an isolated pair of neutral Na and La atoms, lowest electronic state found, spin-unrestricted by scalar-relativistic LDA (remark: unlike r2SCAN's) → net number of unpaired spins (0.5 Å apart) 0.00, net number of unpaired spins (0.8 Å apart) 2, net number of unpaired spins (0.9 Å apart) 2, net number of unpaired spins (1 Å apart) 2, net number of unpaired spins (1.1 Å apart) 2
gaseous W(OH), name: hydroxotungsten by PBE0-D3(BJ)//ωB97X-D3(BJ) (remark: not checked against measurements) → anion vertical detachment energy 0.91 eV
BuSH adsorbed on W(110), with half a layer of O in threefold hollows (2×1), molecularly adsorbed at 0.88 per nm² by r²SCAN+rVV10 (remark: at best metastable, as a reacted form is lower in r2SCAN+rVV10) → deformation energy of the surface 0.21 eV, deformation energy of the adsorbate 0.10 eV, interaction energy of the deformed adsorbate and surface -1.73 eV, nonlocal dispersion term of the adsorption energy -0.57 eV
gaseous Al(OEt)3, name: triethoxoaluminium by binary-encounter-Bethe (BEB) theory on Hartree-Fock orbitals with an ωB97M-V threshold (remark: not checked against measurements) → total electron-impact ionization cross section at 100 eV 22.4 Å², total electron-impact ionization cross section at 200 eV 18.3 Å², total electron-impact ionization cross section at 500 eV 11.0 Å², total electron-impact ionization cross section at 1000 eV 6.70 Å²